## Ba1 Bi1 Y1 (I4/mmm), (100)-oriented surface, 4.9 Å slab
r²SCAN results
density of states within about 0.2 eV of the Fermi level: 1.470 states/eV per atom

## NaCaVO4 (Cmcm), W substituting for V, 1 in 4
GGA-PBEsol results
net spin moment of the cell: 0.999 μB
largest spin moment on one atom: 0.216 μB

## In2GaAlP4 (Amm2), S substituting for P (next to 2 Ga and 2 In), 1 in 24
HSE results
remark: doubtful: it includes the strain energy of another functional's geometry
substitution energy: 0.73 eV

## Hf3Zr3CN3 (Cm), V substituting for Hf (next to 3 N), 1 in 9
HSE results
substitution energy: 1.32 eV

## MgLa2Y (C2/m), neutral Y vacancy, 32-atom cell
HSE results
density of states within about 0.4 eV of the Fermi level: 1.050 states/eV per atom

## IrGa2 (P-62m)
GGA-PBEsol results
formation energy: -0.38 eV per atom

## Eu1 Ga1 (C2/m), (001)-oriented surface, 15.7 Å slab
GGA-PBEsol results
mean distance to the nearest neighbour: 2.893 Å
distance between the film's outermost nuclei: 14.04 Å
shortest distance between two atoms: 2.613 Å

## Nb1 O8 Ti2 W1 (Cmm2), neutral Nb_Ti (site 2 of 2), 24-atom cell, μi = μi(pure element)
HSE results
remark: doubtful: it includes the strain energy of another functional's geometry
formation energy: 1.50 eV

## Ag1 In1 O4 Pt1 (Imma), Au_Ag, 1 in every 4 substituted
r²SCAN results
lattice constant a: 6.275 Å
lattice constant b: 6.550 Å
lattice constant c: 9.214 Å
mean distance from the doped site to its 4 nearest neighbours: 2.400 Å
change in volume per atom: 0.249 %

## SnGe7Se3Te5 (Pm), S substituting for Te (site 2 of 5), 1 in 10
GGA-PBEsol results
substitution energy: -0.33 eV

## Hg1 Pb3 Sn2 Te6 (P1̄), Sb_Te (next to 3 Pb and 3 Sn), 1 in every 18 substituted
GGA-PBEsol results
density of states within about 0.4 eV of the Fermi level: 0.340 states/eV per atom

## Co1 V5 (Cmmm), (010)-oriented surface, 12.2 Å slab
HISS results
remark: doubtful: it includes the strain energy of another functional's geometry
surface energy: 3.36 J/m²